Computed values

compound, space group, functional, formation energy [eV per atom]
CuCd2ScTe4, Aem2, HSE06, -0.70